r2SCAN+rVV10 run on (101) facet of SiO2 (α-cristobalite) terminated by NH2 at an areal density of 4.9 nm⁻², band of the C-C stretch of CH3 bonded to C (mixed with the N-C stretch of CH3 bonded to N; 2 modes per cell) at the reacting site after the step N-H* + Hf(NEtMe)4 → N-Hf(NEtMe)3* + HNEtMe, cell covering 1.6 square nanometres (remark: such values missed their lab check in r2SCAN+rVV10; one of several forms of this termination; the product may have lower forms) finished: intensity-weighted average harmonic wavenumber = 1022 cm^-1
DFT-HSE06 run on ferroelectric orthorhombic hafnium oxide, pair made of the oxygen vacancy and substitutional nitrogen on the oxygen site, charge 0, spin 1/2, on the O site with 3 Hf at a mean 2.10 Å and the O site with 4 Hf at a mean 2.18 Å, about C1 symmetry, nucleus: Hf with 5 O at 2.03 to 2.24 Å and 1 N at 2.07 Å, 3.94 Å from the atom with the most spin (remark: hardly checked against measurements for such a metal; the electron may be partly the host's own; the orbital term is left out, and may be large; the isotropic part lacks core polarization) finished: smallest-magnitude principal value of the ¹⁷⁷Hf hyperfine tensor = 23.1 MHz, intermediate-magnitude principal value of the ¹⁷⁷Hf hyperfine tensor = 25.5 MHz, largest-magnitude principal value of the ¹⁷⁷Hf hyperfine tensor = 41.7 MHz